When V$_{\mathrm{As}}$–Te$_{\mathrm{As}}$ in zinc-blende GaAs (net spin moment: 1 μB for charge +1, 0 μB for charge 0) is calculated with HISS (remark: one charge is never the lowest (negative U); such values missed their lab check), the vertical emission energy for radiative capture of an electron by the defect in charge state +1 is 0.46 eV and the vertical hole photoionization energy of the defect in charge state +1 is 1.26 eV.

We ran r²SCAN+rVV10//rev-vdW-DF2 on SiH$_{3}$CH$_{3}$* → CH$_{3}$* + SiH$_{3}$* on Si-terminated CoSi$_{2}$(111) with 6.3 CH$_{2}$CHCH$_{2}$ nm⁻² preadsorbed (periodic surface cell of 1.12 square nanometres) (remark: the same calculation in rev-vdW-DF2 missed its lab check on clean surfaces' barriers; the surface itself rearranges; the barrier may be too high, as the path starts above the reactants' lowest state; a structure isn't fully relaxed; the layer rearranges into a higher form than its reference, and a lower one may exist; the search may have missed a lower arrangement of the layer; the barrier may be too low, as DFT didn't follow the whole path) and found that its forward activation barrier from the adsorbed reactant is 3.45 eV.

We ran PBEsol on r²SCAN geometries on beryllium hopping between interstitial positions in ZrSi$_{2}$ in #63 (c < a < b setting) (remark: not checked against measurements) and found that its barrier to migration parallel to the (010) plane is 2.23 eV, its upper bound on the 3D migration barrier is 3.52 eV and its transition-state solution energy of Be, highest saddle, vs. elemental bulk Be is 3.14 eV.

When an O atom (neighbours Ga at 1.88 Å (which has 5 O), Zn at 1.97 Å (4 O), Zn at 1.98 Å (3 O), Zn at 1.98 Å (3 O); 2.61 Å from the defect) at an O vacancy (charge 0; the missing O was bonded to 1 Ga and 2 Zn; nearest metals Ga at 1.5 Å, Zn at 1.5 Å, Zn at 2.1 Å, Ga at 3.2 Å and Zn at 3.4 Å) in amorphous Ga-Zn-O with Ga:Zn = 1:2 is calculated with r2SCAN meta-GGA (remark: not checked against measurements; a learned potential made the glass; with the core hole its sign may differ), the O 1s XPS binding energy shift (initial-state approximation) referenced to the mean of all O sites in the defect-free film is 0.06 eV and the O 1s BE shift (initial state only, same atom, defective minus pristine) is 0.37 eV.

We ran r2SCAN meta-GGA on an La atom inserted into amorphous Ta$_{3}$N$_{5}$ (E$_{F}$ = E$_{CBM}$ − E$_{g}$/2) (remark: not checked against measurements; a learned potential made the glass) and found that its thermodynamically stable charge state is 3 e.

When a C atom (in C14H17Ru; bonded to H, 2 C and Ru, and to Ta of the surface) of reacted Ru(EtCp)2 (split into C14H17Ru (on Ta) and H (on Ta)) on bare Ta(110) surface (adsorbed at a surface density of 0.81 × 10¹⁴ per cm²) is calculated with PBEsol ΔSCF on r²SCAN+rVV10 geometries (remark: not checked against measurements; other products may be lower), the core-level C 1s binding-energy shift (relative to C bonded to H, 2 C and Ru in gaseous Ru(EtCp)2, the lower in binding energy of 2 such, after adding the adsorbate-free surface's work function) is -0.21 eV.

When As on N's site next to P on N's site in wurtzite GaN in P63mc (charge 0, C1 symmetry, local vibrational mode: the highest of 3, mainly a stretch of Ga-P, in a phonon gap) is calculated with RPBE at r²SCAN's lattice (remark: its lab check passed, but had no case like this), the harmonic vibrational frequency is 488 cm^-1.

When the reaction Ru(acac)3* → Ru(CH$_{3}$C(O)CHC(CH$_{2}$)O)(acac)2* + H* on Ru(0001) precovered with 5.7 CO per nm² (1.59 nm² cell, acac: acetylacetonate) is calculated with harmonic transition-state theory on rev-vdW-DF2 (remark: this method missed its lab check on clean surfaces' barriers; any barrier to entering the layer is left out; may be too fast, as any rise to the separated fragments isn't counted), the log10 of the reactive sticking coefficient at 300 °C, neglecting site blocking by the layer is 0.0.

When the gas-phase addition of CH$_{3}$OH to MoO$_{2}$(acac)2 giving MoO(CH$_{3}$O)(acac)2(OH) (acac: acetylacetonate) is calculated with r²SCAN-D4//ωB97X-D3(BJ) (remark: not checked against measurements; part of the path wasn't followed, so the barrier may be higher), the Δ‡H at 298 K (singlet PES, referenced to separated reactants) is 65.3 kJ mol⁻¹.

When a C atom (bonded to H and 2 C, and to Ni of the surface) of intact adsorbed pyrrole on pristine (010) facet of Pnma NiSi (smallest lattice constant b) (adsorbed at a surface density of 0.89 × 10¹⁴ per cm²) is calculated with r²SCAN+rVV10 (remark: the thin slab distorts; the surface is metastable, as it has a lower form), the C-H bond distance is 1.08 Å, the minimum C–C bond length is 1.38 Å, the max. C-C bond distance is 1.50 Å, the C–Ni bond length to the surface is 2.17 Å and the vertical offset Δz from the highest non-H atom of the pre-adsorption surface is 2.0 Å.

We ran ωB97M-V/C-PCM//B3LYP-D4 on aqueous-phase Si–N bond breaking by HCl in silicon nitride modeled by the Si(NHSiH$_{3}$)$_{2}$F-NHSiH$_{3}$ cluster (associative reaction path, 1 M etchant as a preformed complex, 3 added explicit waters) (remark: this method missed its lab check; ωB97M-V's Si-N barriers are far below those from measured etch rates) and found that its activation free energy at 25 °C (largest rise from the reactants or any earlier minimum) is 47.7 kJ mol⁻¹ and its log10 of the Eyring rate constant per bond (s⁻¹) at 25 °C and 1 M preassociated etchant is 4.4.

We ran r²SCAN-D4//ωB97X-D3(BJ) on the reactant complex of the gas-phase ligand exchange Sc(Me-amd)Cp2 + AlH3 → ScH(Me-amd)Cp + AlH2Cp (singlet; Me-amd: N,N'-dimethylacetamidinate) (remark: not checked against measurements) and found that its ΔH(298 K) relative to separated reactants is -157.6 kJ mol⁻¹.